Computed values

4H-SiC (P63mc), Re on Si's site, 4H polytype, charge +1, spin 1, on the quasi-cubic site of Si, about C3v symmetry, nucleus: C with 4 Si at 1.88 Å, 4.82 Å from the atom with the most spin, mean of 3 alike by DD-PBE0 on HSE06 geometries => isotropic ¹³C hyperfine coupling constant 1.56 MHz, axial component b of the carbon-13 hyperfine tensor (A∥ = a + 2b) 0.42 MHz, net spin within the atom's Voronoi cell 0.006 electrons
amorphous multicomponent oxide with In, Ga and Zn cations in a mole ratio of 1:1:2, O atom (neighbours Ga at 1.79 Å (which has 4 O), Zn at 1.97 Å (4 O), In at 2.06 Å (5 O); 2.7 Å from the defect) at an O vacancy (charge +2; the missing O was bonded to 2 Ga and 1 Zn; nearest metals Zn at 2.6 Å, Ga at 2.9 Å, Ga at 3.0 Å, Zn at 3.1 Å and Zn at 3.2 Å) by HSE06 ΔSCF on r2SCAN geometries (remark: not checked against measurements; a learned potential made the glass; includes a lasting rearrangement of the glass; without the cell's charged background, about 0.2 eV higher per unit of positive charge) => O 1s core-level binding energy shift relative to the O average in the defect-free film 0.95 eV
GaAs:Ti (F-43m, N_Ti = 6.9×10²⁰ cm⁻³, 3.12% of Ga sites), periodic doping, neutral charge state, lattice vectors held at pristine r2SCAN values, -42m symmetry at the dopant, SOC off by TASK on r2SCAN geometries (remark: not checked against measurements; another form is close in energy, and other methods may prefer it) => mag. moment/dopant 1 μB, magnetic moment of the titanium atom 0.99 μB, moment carried by the atoms neighbouring titanium -0.15 μB
OH/Ir(211) with 1.6 EtCp nm⁻² preadsorbed, periodic surface cell of 1.82 square nanometres by rev-vdW-DF2 (remark: this method missed its lab check on clean surfaces) => ΔE$_{form}$ (ref. H$_2$O(g) and H$_2$(g)) -0.61 eV
2H-aluminum nitride, Ni$_\text{Al}$, charge -1, spin 1, about Cs symmetry, nucleus: Al with 4 N at 1.84 to 1.91 Å, 3.09 Å from the atom with the most spin, mean of 2 alike by r2SCAN on HSE06 geometries (remark: the isotropic part lacks core polarization) => ²⁷Al Fermi contact coupling A$_{iso}$ 6.28 MHz, ²⁷Al dipolar hyperfine coupling b (A$_∥$ = a$_{iso}$ + 2b) 0.72 MHz
B1 magnesium oxide, Va$_\text{Mg}$–Al$_\text{Mg}$ center, charge 0, spin 1/2, about Cs symmetry, nucleus: O with 6 Mg at 2.08 to 2.14 Å, 2.94 Å from the atom with the most spin, mean of 2 alike by HSE06 hybrid DFT (remark: HSE06, which gave the structure, may spread the hole too far; its structure isn't quite that of the measured centre) => ¹⁷O principal hyperfine coupling constant (smallest in magnitude) 2.67 MHz, ¹⁷O A-tensor eigenvalue of intermediate magnitude 2.69 MHz, principal component of A(¹⁷O) with the largest absolute value -11.1 MHz, core contribution to the ¹⁷O Fermi contact term 3.64 MHz
interstitial oxygen in amorphous indium gallium zinc oxide (In:Ga:Zn = 3:2:1), at a site where it sits at charge 0 as a peroxide ion, one O bonded to In at 2.11, 2.34 and 2.56 Å, the other O to In at 2.17, 2.26 and 2.31 Å by r2SCAN meta-GGA (remark: a learned potential made the glass; not checked against measurements, and a related check on crystals missed; a single hole may be bound too weakly; one site in one model; a lower form exists; includes a lasting rearrangement of the glass) => double acceptor level (1−/2−) below E$_c$ 0.84 eV, double acceptor level (1−/2−) above E$_v$ 0.61 eV
near-interface arsenic vacancy in the Al$_2$O$_3$/Ga-terminated GaAs(001) stack, 1.7 Å into GaAs from interface 1 (cation-terminated top (001) face of GaAs, in contact with Al$_2$O$_3$) by r2SCAN meta-GGA (remark: one site in one model; the defect moves or rebonds away from this site; includes a wider rearrangement of the stack; a lower state of another sort isn't counted; the same calculation in HSE06 missed its lab check) => (+1/-1) charge transition level above the VBM of GaAs 0.65 eV
Si(100)-(2×1), with one H on each dimer atom, band of the rock of CH3 bonded to Si (the 3rd highest in wavenumber of 3 such; one mode per cell) at the reacting site after the step Si-H* + SiMe3(NMe2) → Si-SiMe3* + HNMe2, 1.2 nm² cell by r2SCAN+rVV10 (remark: the product may have lower forms) => harmonic vibrational wavenumber ν̃ 667 cm⁻¹, ω$_{harm}$ (D in place of H) 502 cm⁻¹
hydroxylated α-Al2O3(0001), with 5.1 terminal OH and 5.1 bridging OH per nm², reaction O-H* + MgCp2 → O-Mg(C5H5)* + CpH (first ligand exchange), 1.37 nm² cell by RPBE//r2SCAN+rVV10 (remark: r2SCAN+rVV10 missed its lab check on barriers; other bonds change too; the path ends above the lowest product, and the step's own rise may be far lower) => overall E$_a$ (max. rise from any state to a later state, incl. desorption) 1.45 eV
gaseous Mo(NHSi(NH2)3)(N(CH3)2)3 by ωB97X-D3(BJ) (remark: a ground state's spin is unsure) => dipole moment 1.44 D
cubic yttrium oxide, Hf$_\text{Y}$, Y site, CN = 6 (O), d$_{avg}$ = 2.28 Å, M = 0 μB (q = +1), 1 μB (q = 0), metastable at q = +1 by HISS (remark: the host also self-traps holes; such values missed their lab check) => vertical transition energy for radiative hole capture, initial charge state 0 4.45 eV
rhombohedral aluminum fluoride, Mn$_\text{i}$, growth conditions chosen to minimise the dopant's formation energy, Mn chemical potential 0 eV referenced to the element by r2SCAN with HSE06 band edges (remark: a lower state may be missing; not checked against measurements) => E$_f$(q = +1, E$_F$ = E$_{VBM}$) -2.18 eV, E$_f$(q = 0, E$_F$ = E$_{VBM}$) 6.90 eV, E$_f$(q = -2, E$_F$ = E$_{VBM}$) 25.99 eV
amorphous In-Ga-O with In:Ga = 1:2, Ga atom (with a share of the trapped electrons; neighbours O at 1.83, 1.92 and 1.98 Å; nearest metal Ga at 2.47 Å; 1.69 Å from the defect) at an O vacancy (charge 0; the missing O was bonded to 2 Ga; nearest metals Ga at 1.6 Å, Ga at 1.7 Å, Ga at 2.6 Å, In at 3.3 Å and In at 3.5 Å) by LAK ΔSCF on r2SCAN geometries (remark: not checked against measurements; a learned potential made the glass) => Ga 2p core-level binding energy shift relative to the Ga average in the defect-free film -0.20 eV
a free-standing (100) film of 6 cation layers cut from antipolar orthorhombic (Pbca) Hf0.5Zr0.5O2, indexed on a 10.0 × 5.2 × 5.1 Å cell, Hf and Zr in alternate planes, at -1.5% biaxial strain, bare by one-shot HSE06 on r2SCAN+rVV10 orbitals and geometries (remark: not checked against measurements; it may have no barrier to the lower form; only metastable) => E$_{surf}$ (mean of both faces, relative to the equally strained crystal) 1.9 J m⁻², excess energy over the strain-free bulk monoclinic polymorph (P21/c) 584.6 meV per cation
oxidation of the Si-H bond of Si(SiH$_3$)$_2$(OH)-H by H$_2$O$_2$ in NH$_3$-containing aqueous solution, Si(SiH$_3$)$_2$(OH)-H modelling Si, microsolvated with 3 more H2O, 1 mol/L etchant, pre-formed etchant complex, alternative route, oxidation in a single step by ωB97M-V/C-PCM//B3LYP-D4 (remark: this method missed its lab check; probably too high, as this functional overestimates saddles with a long O-O bond) => ΔG‡ at 25 °C (maximum rise in G from the reactants or any prior minimum) 107.9 kJ mol⁻¹
wurtzite AlN alloyed with Ca and Si at 16.7% and 16.7% of the cation sites, respectively, (0001) film under -2% biaxial strain, one quasirandom Al$_{32}$Ca$_8$Si$_8$N$_{48}$ supercell, lowest of the unconstrained polarization-reversal paths found, 48 f.u. reversed by DFT (PBEsol) (remark: not checked against measurements) => energy barrier to polarisation reversal, ΔE$_b$ 66.5 meV per formula unit
monoclinic hafnium oxide (No. 14), Si$_\text{Hf}$–Si$_\text{Hf}$ center, charge -1, spin 1/2, about C1 symmetry, nucleus: Hf with 7 O at 2.04 to 2.23 Å, 3.46 Å from the atom with the most spin by PBEsol on HSE06 geometries (remark: this charge is never the stable one) => net spin within the atom's Voronoi cell 0.010 electrons
thermal ALD of RuAl on Al/Ru-terminated RuAl(110) from RuF5, then Al(CH3)3, doses: 10 Pa for 2 s then 100 Pa for 10 s, with 5 s purges by a mean-field microkinetic model on optB88-vdW//rev-vdW-DF2 (worse than guessing on published processes) (remark: this model missed its lab check; saturation is unsure, as dense layers rebuild the surface; no growth of RuAl, with solid AlF3 favoured; that may be false, as this functional puts deposition too far uphill) => net growth per cycle of aluminum at a deposition temperature of 100 °C 0.00 atoms/nm², net growth per cycle of ruthenium at a deposition temperature of 100 °C 0.00 atoms/nm², net growth per cycle of aluminum at a deposition temperature of 200 °C 0.00 atoms/nm², net growth per cycle of ruthenium at a deposition temperature of 200 °C 0.00 atoms/nm², net growth per cycle of aluminum at a deposition temperature of 300 °C 0.00 atoms/nm², net growth per cycle of ruthenium at a deposition temperature of 300 °C 0.00 atoms/nm²
amorphous Ga-Zn-O with Ga:Zn = 1:1, O atom (bonded to 3 Zn; to 4 Zn without the defect; 3.74 Å from the defect) at an O vacancy holding one H (charge +1; as H on metal; the missing O was bonded to 2 Ga and 2 Zn; nearest metals Ga at 1.8 Å, Ga at 2.1 Å, Zn at 2.4 Å, Zn at 2.4 Å and Zn at 3.5 Å) by r2SCAN meta-GGA (remark: such values missed their lab check; a learned potential made the glass; the sign means little, as η is near 1) => ¹⁷O quadrupolar coupling constant C_Q 4.40 MHz, electric-field-gradient (EFG) asymmetry η 0.90
gas-phase abstraction pathway from Zn(C$_2$H$_5$)$_2$ + NH$_2$ to Zn(C$_2$H$_4$)(C$_2$H$_5$) + NH$_3$ by r2SCAN-D4//ωB97X-D3(BJ) (remark: the same calculation in ωB97M-V missed its lab check on activation energies) => H(TS) − H(separated reactants) at 298 K on the doublet (S = 1/2) surface -46.3 kJ mol⁻¹
(-111) facet of monoclinic ZrO$_2$, bare before replacement of O by 2 F at 10.5 nm⁻², recoil ejection of ZrF from the surface, outward normal kick, whole ZrF moiety with shared ligands, anchored by 3 Zr-O, 4 Zr-F and 1 F-Zr bonds, Zr 4.33 Å below the highest atom, 1.33 nm² cell, 0 K by HSE06 on r2SCAN geometries (remark: not checked against measurements) => energy to remove a neutral ZrF fragment to infinity without any relaxation 21.48 eV
O_i in a-In-Zn-O (In:Zn = 2:1), at a site where it rests at charge 0 as a peroxide ion, with O bonded to In at 2.16 Å, In at 2.36 Å, In at 2.43 Å, In at 2.57 Å, and O bonded to In at 2.20 Å, In at 2.31 Å by HSE06 (relaxed in HSE06) (remark: a learned potential made the glass; not checked against measurements, and a related check on crystals missed; one site in one model; includes a lasting rearrangement of the glass; a lower form of another sort isn't counted) => acceptor level (0/1−) below E$_c$ 0.14 eV, acceptor level (0/1−) above E$_v$ 1.85 eV
single palladium adatom on the (111) surface of TiN with a full monolayer of oxygen where the next nitrogen layer would be by transition-state theory on RPBE with r2SCAN+rVV10's prefactor (remark: the same calculation in r2SCAN+rVV10 missed its lab check on barriers; an idealized termination; only a scale, as the barrier is under 3 kT) => hopping rate per path in the easiest direction at 250 °C 8.4e+10 s⁻¹, hopping rate per path in the easiest direction at 400 °C 1.4e+11 s⁻¹
rutile (titanium dioxide), Ta$_\text{Ti}$, M$_{tot}$ = 0 μ_B at q = +1, M$_{tot}$ = 1 μ_B at q = 0 by HSE06 hybrid DFT (remark: depends on the cell's size) => donor level (1+/0) above E$_v$ 3.13 eV, donor level (1+/0) below E$_c$ 0.29 eV
the reaction cyclo[CH2CH2CH2CH2CH2CH2CH2CH2]* → cyclo[CH2CH2CH2CH2CH2CH2CH2CH]* + H* on Pt(111) by RPBE//rev-vdW-DF2 (remark: not checked against measurements) => Δ$_r$E for separately adsorbed species 0.10 eV
aqueous equilibrium [Ce(H2O)8]³⁺ + C8H4O4²⁻ ⇌ [Ce(C8H4O4)(H2O)8]⁺, ligand, in any protonation state: phthalate by r2SCAN-D4/SMD//B3LYP-D4 with 12 explicit outer waters (remark: the same calculation in ωB97M-V/SMD missed its lab check; the method's mean absolute error on like measurements is 2.9 log units; Ce's f orbital was held fixed, which can move it by several kJ/mol) => log₁₀ K$_{bind}$ (25 °C) 7.6
bixbyite indium oxide (No. 206), N$_\text{O}$–Ge$_\text{In}$ center, charge +3, C1 symmetry, atom: the defect's N, with 1 O and 1 Ge as neighbours by r2SCAN meta-GGA => largest eigenvalue of the on-site force-constant matrix (all other atoms held fixed) 33.9 eV/Å², on-site IFC (intermediate axis, other atoms fixed) 19.9 eV/Å², self-force constant along the softest principal axis with the rest of the lattice frozen 3.01 eV/Å²
one Se atom on free-standing graphene with a single C vacancy whose 3 rim atoms are replaced by N by r2SCAN+rVV10 (remark: r2SCAN+rVV10 missed the one such barrier measured; bonds of the sheet break open; the atom probably desorbs more easily than it passes) => ΔE‡ for passage through the sheet (from the landing site) 3.61 eV
amorphous SiO$_2$ slab bearing 4.1 OH per square nanometer of surface, band of the skeletal bend at Si bonded to C, two N and O (mixed with the skeletal bend at N bonded to two C and Si; 2 modes per cell) at the reacting site after the step O-H* + SiMe2(NMe2)2 → O-SiMe(NMe2)2* + CH4, slab model with a cell area of 1.5 nm² by r2SCAN+rVV10 (remark: not checked against measurements; one small patch, and a learned potential made the glass; the product may have lower forms) => infrared band strength per cell for out-of-plane polarisation 8.3 km/mol
amorphous multicomponent oxide with In, Ga and Zn cations in a mole ratio of 1:3:6, In atom (with a share of the trapped electrons; neighbours O at 2.14, 2.16 and 2.26 Å; nearest metal Zn at 2.56 Å; 3.63 Å from the defect) at interstitial H (charge -1; as a hydroxyl; nearest metals Zn at 2.3 Å, Zn at 2.4 Å, Ga at 2.6 Å, Zn at 2.6 Å and In at 3.0 Å) by r2SCAN ΔSCF (remark: not checked against measurements; a learned potential made the glass; metals trap two of the electrons, and in HSE06 such forms are almost never as stable as charge +1; includes a lasting rearrangement of the glass; without the cell's charged background, about 0.2 eV higher per unit of positive charge) => In 3d core-level binding energy shift relative to the In average in the defect-free film -0.11 eV
isolated Ta atom adsorbed on the basal plane of single-layer 1T-SnS$_2$, not restricted to non-reactive adsorption by HSE06+D3(BJ)//r2SCAN+rVV10 (remark: the same calculation in r2SCAN+rVV10 missed its lab check; it reacts with the surface, and a lower structure may well be missing; the program warned about an electronic state) => −E$_{ads}$, relative to the free atom (positive for stable adsorption) 7.01 eV